{"formula": "CrAsTe", "sg": "Pca21", "xc": "r2SCAN shifted to the HSE06 gap", "real part of the refractive index for E ∥ a at 589 nm": 5.08, "refractive index for 589 nm light polarised parallel to the b-axis": 4.94, "refractive index n in the crystallographic c direction at λ = 589 nm": 5.07}
{"formula": "Mn2O4Sr2Te", "sg": "Pnma, No. 62", "xc": "r2SCAN shifted to the HSE06 gap", "real part of the refractive index for E ∥ a at 589 nm": 2.33, "refractive index for 589 nm light polarised parallel to the b-axis": 2.15, "refractive index n in the crystallographic c direction at λ = 589 nm": 2.41}
{"formula": "Br4NpO", "sg": "I4/m, No. 87", "xc": "r2SCAN+rVV10 shifted to the HSE06 gap", "index of refraction at 589 nm for light polarized perpendicular to the c-axis": 3.70, "refractive index n in the crystallographic c direction at λ = 589 nm": 2.45}
{"formula": "EuZrF7", "sg": "P21", "xc": "r2SCAN shifted to the HSE06 gap", "589 nm refractive index along an indicatrix axis inclined at 11° to a": 1.43, "refractive index for 589 nm light polarised parallel to the b-axis": 1.44, "589 nm refractive index for polarization 24° off the c-axis": 1.45}
{"formula": "BaO8V2Zn2", "sg": "P-3, No. 147", "xc": "r2SCAN shifted to the HSE06 gap", "index of refraction at 589 nm for light polarized perpendicular to the c-axis": 1.86, "refractive index n in the crystallographic c direction at λ = 589 nm": 1.90}
{"formula": "KCrUO6", "sg": "P21/c", "xc": "r2SCAN+U shifted to the HSE06 gap", "n(589 nm) nearly ⊥ ab": 1.96, "refractive index for 589 nm light polarised parallel to the b-axis": 2.00, "589 nm refractive index along an indicatrix axis inclined at 5° to a": 2.06}
{"formula": "CdNa2S2Se2Sn", "sg": "C2, No. 5", "xc": "r2SCAN+rVV10 shifted to the HSE06 gap", "refractive index for 589 nm light polarised parallel to the b-axis": 2.46, "589 nm refractive index along an indicatrix axis inclined at 5° to a": 2.48, "n(589 nm) nearly ⊥ ab": 2.69}
{"formula": "Ag5CoF8", "sg": "I-4, No. 82", "xc": "r2SCAN+U shifted to the HSE06 gap", "index of refraction at 589 nm for light polarized perpendicular to the c-axis": 1.46, "refractive index n in the crystallographic c direction at λ = 589 nm": 1.72}
{"formula": "KCdRhF6", "sg": "Imma", "xc": "r2SCAN shifted to the HSE06 gap", "real part of the refractive index for E ∥ a at 589 nm": 1.55, "refractive index for 589 nm light polarised parallel to the b-axis": 1.64, "refractive index n in the crystallographic c direction at λ = 589 nm": 1.55}
{"formula": "HgSe2Zn", "sg": "Pnma, No. 62", "xc": "r2SCAN+rVV10 shifted to the HSE06 gap", "real part of the refractive index for E ∥ a at 589 nm": 3.18, "refractive index for 589 nm light polarised parallel to the b-axis": 2.82, "refractive index n in the crystallographic c direction at λ = 589 nm": 2.66}
{"formula": "C8K5N8Nb", "sg": "I-4, No. 82", "xc": "r2SCAN shifted to the HSE06 gap", "index of refraction at 589 nm for light polarized perpendicular to the c-axis": 1.90, "refractive index n in the crystallographic c direction at λ = 589 nm": 1.82}
{"formula": "Ca2Ge2O7Zn", "sg": "P-421m, No. 113", "xc": "r2SCAN shifted to the HSE06 gap", "index of refraction at 589 nm for light polarized perpendicular to the c-axis": 1.74, "refractive index n in the crystallographic c direction at λ = 589 nm": 1.79}
{"formula": "NaSnF5", "sg": "C2/c", "xc": "r2SCAN shifted to the HSE06 gap", "refractive index n in the crystallographic c direction at λ = 589 nm": 1.37, "refractive index at 589 nm normal to the bc plane": 1.39, "refractive index for 589 nm light polarised parallel to the b-axis": 1.39}
{"formula": "Rb4YAc3O8", "sg": "R-3m", "xc": "r2SCAN shifted to the HSE06 gap + SOC", "index of refraction at 589 nm for light polarized perpendicular to the c-axis": 1.90, "refractive index n in the crystallographic c direction at λ = 589 nm": 1.83}
{"formula": "Na4USe5", "sg": "I4/m", "xc": "r2SCAN shifted to the HSE06 gap + SOC", "index of refraction at 589 nm for light polarized perpendicular to the c-axis": 3.10, "refractive index n in the crystallographic c direction at λ = 589 nm": 1.82}
{"formula": "Hg3I2Te2", "sg": "C2/c, No. 15", "xc": "r2SCAN+rVV10 shifted to the HSE06 gap", "refractive index for 589 nm light polarised parallel to the b-axis": 3.10, "589 nm refractive index along an indicatrix axis inclined at 17° to a": 3.16, "589 nm refractive index for polarization 27° off the c-axis": 3.28}
{"formula": "Br4Cl4Ga2Mn", "sg": "C2/m, No. 12", "xc": "r2SCAN+U+rVV10 shifted to the HSE06 gap", "refractive index for 589 nm light polarised parallel to the b-axis": 1.77, "589 nm refractive index along an indicatrix axis inclined at 43° to a": 1.87, "589 nm refractive index for polarization 46° off the c-axis": 1.90}
{"formula": "Li2O15P2U3", "sg": "I41/amd, No. 141", "xc": "r2SCAN shifted to the HSE06 gap", "index of refraction at 589 nm for light polarized perpendicular to the c-axis": 1.75, "refractive index n in the crystallographic c direction at λ = 589 nm": 1.87}
{"formula": "HgNa2Se4Zr", "sg": "P2/m, No. 10", "xc": "r2SCAN+rVV10 shifted to the HSE06 gap", "n(589 nm) nearly ⊥ ab": 2.93, "refractive index for 589 nm light polarised parallel to the b-axis": 4.01, "589 nm refractive index along an indicatrix axis inclined at 7° to a": 4.44}
{"formula": "CoIrLi4O6", "sg": "C2, No. 5", "xc": "r2SCAN+U shifted to the HSE06 gap", "589 nm refractive index for polarization 57° off the c-axis": 2.20, "589 nm refractive index for polarization 43° off the c-axis": 2.44, "589 nm refractive index along an indicatrix axis inclined at 42° to a": 2.96}
{"formula": "Ag2AuCuF6", "sg": "P-1, No. 2", "xc": "r2SCAN shifted to the HSE06 gap", "index of refraction at 31° to the b-axis for a wavelength of 589 nm": 1.93, "589 nm refractive index along an indicatrix axis inclined at 45° to a": 2.23, "589 nm refractive index for polarization 43° off the c-axis": 2.31}
{"formula": "K2LiO4Pa", "sg": "P2/m, No. 10", "xc": "r2SCAN shifted to the HSE06 gap", "589 nm refractive index along an indicatrix axis inclined at 51° to a": 1.72, "refractive index for 589 nm light polarised parallel to the b-axis": 1.82, "589 nm refractive index for polarization 35° off the c-axis": 1.85}
{"formula": "Cs2HLiSe", "sg": "Amm2, No. 38", "xc": "r2SCAN+rVV10 shifted to the HSE06 gap", "real part of the refractive index for E ∥ a at 589 nm": 1.92, "refractive index for 589 nm light polarised parallel to the b-axis": 1.96, "refractive index n in the crystallographic c direction at λ = 589 nm": 1.94}
{"formula": "C42H24N4", "sg": "P-1, No. 2", "xc": "r2SCAN+rVV10 shifted to the HSE06 gap", "589 nm refractive index for polarization 17° off the c-axis": 2.14, "589 nm refractive index along an indicatrix axis inclined at 16° to a": 1.54, "index of refraction at 26° to the b-axis for a wavelength of 589 nm": 2.17}